Calculations on Ni6CuAu (P2/m) (1 + 1 superlattice) with DFT (PBEsol) yield an average distance between Cu and its 12 nearest neighbours of 2.509 Å and an average distance between Au and its 12 nearest neighbours of 2.573 Å.